First-principles data

tetragonal Pt9Sc2Ge (P4/mmm) by r²SCAN → 4p-projected electron count per Ge site in the occupied bands 2.6, normalized first moment of the occupied Ge 4p projected density of states about E_F -5.42 eV
Ba2CaAu3Sn4 (P-4m2) by r²SCAN → 5p-projected electron count per Sn site in the occupied bands 3.3, normalized first moment of the occupied Sn 5p projected density of states about E_F -2.17 eV
rhombohedral Rh10GeAs4 (R-3m) by r²SCAN → 4s-projected electron count per As site in the occupied bands 1.5, normalized first moment of the occupied As 4s projected density of states about E_F -12.62 eV, 4p-projected electron count per As site in the occupied bands 3.3, normalized first moment of the occupied As 4p projected density of states about E_F -5.30 eV
Sr4SbAsO (I4mm) by r²SCAN+rVV10 → 4p-projected electron count per As site in the occupied bands 5.0, centre of gravity of the occupied As 4p states with respect to the top of the valence band -1.00 eV, 2p-projected electron count per O site in the occupied bands 5.4, centre of gravity of the occupied O 2p states with respect to the top of the valence band -3.07 eV
orthorhombic Ni4La3Si4 (Immm) by r²SCAN → 5d-projected electron count per La site in the occupied bands 2.2, normalized first moment of the occupied La 5d projected density of states about E_F -2.54 eV, 4f-projected electron count per La site in the occupied bands 0.2, normalized first moment of the occupied La 4f projected density of states about E_F -1.70 eV, 3d-projected electron count per Ni site in the occupied bands 8.9, normalized first moment of the occupied Ni 3d projected density of states about E_F -1.95 eV
rhombohedral Au2RhCa4 (R-3m) by r²SCAN → 4d-projected electron count per Rh site in the occupied bands 9.0, normalized first moment of the occupied Rh 4d projected density of states about E_F -1.60 eV, 5d-projected electron count per Au site in the occupied bands 9.8, normalized first moment of the occupied Au 5d projected density of states about E_F -4.91 eV
ScAlO3 (P21/m) by r²SCAN → 3d-projected electron count per Sc site in the occupied bands 1.2, centre of gravity of the occupied Sc 3d states with respect to the top of the valence band -2.14 eV, 3p-projected electron count per Al site in the occupied bands 0.7, centre of gravity of the occupied Al 3p states with respect to the top of the valence band -3.26 eV, 2p-projected electron count per O site in the occupied bands 5.1, centre of gravity of the occupied O 2p states with respect to the top of the valence band -1.95 eV
triclinic IrRhSr2O8 (P-1) by r²SCAN → 4d-projected electron count per Rh site in the occupied bands 6.7, centre of gravity of the occupied Rh 4d states with respect to the top of the valence band -3.95 eV, 5d-projected electron count per Ir site in the occupied bands 5.9, centre of gravity of the occupied Ir 5d states with respect to the top of the valence band -5.73 eV, 2p-projected electron count per O site in the occupied bands 4.8, centre of gravity of the occupied O 2p states with respect to the top of the valence band -3.04 eV